DFT results

- free-standing (010) slab of polar orthorhombic (Pca21) Hf$_{0.5}$Zr$_{0.5}$O$_{2}$ with 8 cation layers, polar axis c, Hf and Zr in alternate planes, in-plane lattice relaxed, with areas as cut, bare: r2SCAN+rVV10 (remark: not checked against measurements) effective CN in cation plane 1, numbered from the surface inward and averaged over both faces 5.4, effective CN in cation plane 2, numbered from the surface inward and averaged over both faces 6.8, effective CN in cation plane 3, numbered from the surface inward and averaged over both faces 6.8, effective CN in cation plane 4, numbered from the surface inward and averaged over both faces 6.8
- free-standing (010) slab of polar orthorhombic (Pca21) HfO$_{2}$ with 6 cation layers, polar axis along c, 2 O per surface replaced by 2 F each, per 26 Å² cell: r2SCAN+rVV10 (remark: not checked against measurements) effective CN in cation plane 1, numbered from the surface inward and averaged over both faces 6.7, effective CN in cation plane 2, numbered from the surface inward and averaged over both faces 6.5, effective CN in cation plane 3, numbered from the surface inward and averaged over both faces 6.7
- substrate-free ZrO$_{2}$ film 5 cation layers thick, cut parallel to the (211) plane of the antipolar Pbca crystal, bare slab, lateral cell dimensions optimized, areas based on the original cut, indices in the 10.1 × 5.3 × 5.1 Å basis: r2SCAN+rVV10 (remark: not checked against measurements) effective CN in cation plane 1, numbered from the surface inward and averaged over both faces 5.7, effective CN in cation plane 2, numbered from the surface inward and averaged over both faces 6.8, effective CN in cation plane 3, numbered from the surface inward and averaged over both faces 6.8